FeCo<sub>4</sub>Pt<sub>5</sub> in Pmmm, No. 47 by PBEsol -> unit-cell parameter a 2.660 Å, unit cell dimension b 3.672 Å, c-axis length 13.32 Å, calculated density 16.17 g/cc, mean nearest-neighbour (NN) spacing 2.624 Å, mean separation ⟨d⟩ between platinum and its 12 closest neighbors 2.640 Å
HfNiGe in F-43m, No. 216, (1 1 0)-oriented surface, 6.1 Å thick film by vdW-DF3-opt2 (remark: doubtful: it includes the strain energy of another functional's geometry) -> surface energy γ 2.4 J/m^2
Ni4ZnAl3 in P4/mmm, (110) surface, 6.1 Å film by PBEsol -> surface energy γ 1.8 J/m^2
Ti<sub>6</sub>CoCu in I4/mmm, No. 139, (1 0 0)-oriented surface, 10.5 Å thick film by HSE06 -> WF 3.8 eV
HgZn<sub>2</sub>SeTe<sub>2</sub> in Pm, No. 6, V<sub>Zn</sub> (q = 0) (site 1 of 4), cell size N<sub>atoms</sub> = 24 by r²SCAN -> mean outward displacement of first-shell atoms from the defect site -0.086 Å, maximum displacement of a host atom from its unrelaxed position 0.279 Å
Ba<sub>2</sub>CdP<sub>2</sub> in Cmc2<sub>1</sub>, No. 36, (1 0 0)-oriented surface, 8.9 Å thick film by GAM -> electron affinity (EA) 2.7 eV
MoP2 in Cmc21, Rh substituting for Mo, 1 in 12 by PET-OMat-S (machine-learned potential) -> substitutional energy 0.9 eV
TiCo<sub>5</sub>Al<sub>4</sub> in P4/mmm, No. 123, (1 0 1)-oriented surface, 11.2 Å thick film by PBEsol -> density of states N(E) averaged over approximately E<sub>F</sub> ± 0.2 eV 0.647 states/eV per atom, spin polarization P close to the Fermi level -3.61 %, maximum atom-resolved spin moment 1.264 μB
OsGa<sub>2</sub> in Fddd, No. 70, V<sub>Ga</sub> (q = 0), cell size N<sub>atoms</sub> = 36 by HSE06 -> calculated max. energy gap near E<sub>F</sub> 0.927 eV, calculated occupied-unoccupied gap 0.000 eV
1T-tantalum disulfide by vdW-DF2 -> density of states N(E) averaged over approximately E<sub>F</sub> ± 0.4 eV 0.565 states/eV per atom
B2 CoAl in Pm-3m by MS-B86bl -> density of states N(E) averaged over approximately E<sub>F</sub> ± 0.4 eV 0.461 states/eV per atom
zinc germanium arsenide in P-4m2, No. 115, Al<sub>Ge</sub>, 1 of 8 replaced by HSE06 -> substitutional energy -0.5 eV
ordered In<sub>0.625</sub>Al<sub>0.375</sub>Sb in Amm2, No. 38 by r²SCAN -> unit-cell parameter a 4.533 Å, unit cell dimension b 9.068 Å, c-axis length 25.62 Å
tungsten dinitride in P6<sub>4</sub>22, No. 181, (10-11)-oriented surface, 7.9 Å thick film by HSE06 -> ionisation energy 6.1 eV
NbSn3S7Se in P3m1, Te substituting for Se, 1 in 4 by r²SCAN -> density of states N(E) averaged over approximately E<sub>F</sub> ± 0.4 eV 0.193 states/eV per atom
Ca<sub>2</sub>PdIn in P4/mmm, No. 123 by PBEsol -> lowest zone-centre optic mode frequency (negative when imaginary) 69.56 cm⁻¹
ordered TiTa<sub>0.5</sub>Nb<sub>0.5</sub>N<sub>2</sub> in I4/mmm, No. 139 by MACE-MPA-0 (machine-learned potential) -> ΔH<sub>f</sub> -1.4 eV/atom
CuFeCoGe<sub>2</sub> in Pmma, No. 51 by r²SCAN -> density of states N(E) averaged over approximately E<sub>F</sub> ± 0.4 eV 0.565 states/eV per atom
CrMo<sub>3</sub>C<sub>2</sub>N<sub>2</sub> in P3m1, No. 156, V<sub>Mo</sub> (q = 0) (next to 6 C), supercell size: 32 atoms, reference: pure elements by HSE06 (remark: doubtful: it includes the strain energy of another functional's geometry) -> energy of formation 4.5 eV
LaMnFeSi<sub>2</sub> in I-4m2, No. 119 by PBEsol -> density of states N(E) averaged over approximately E<sub>F</sub> ± 0.2 eV 0.639 states/eV per atom, spin polarization P close to the Fermi level -14.98 %, maximum atom-resolved spin moment 2.130 μB
MnAu2Zn, (110) film, about 9 Å thick, with Ag for the outermost Au by PBEsol -> mean nearest-neighbour (NN) spacing 2.695 Å, thickness d from the bottommost to the topmost atom 6.870 Å, nearest-neighbor distance between a substituted site and the rest of the film 2.709 Å
CoPt<sub>3</sub> in R-3m, No. 166, (11-20)-oriented surface, 4.1 Å thick film by HSE12s (remark: doubtful: it includes the strain energy of another functional's geometry) -> surface energy γ 1.9 J/m^2
cesium hexafluoroosmate(V) in R-3m, No. 166 by HSE06 -> calculated E<sub>g</sub> 3.6 eV
SrNi<sub>2</sub>Si<sub>2</sub>N in I4/mmm, No. 139, La<sub>Sr</sub>, 1 of 5 replaced by PET-OMAD-S (machine-learned potential) -> substitutional energy -0.8 eV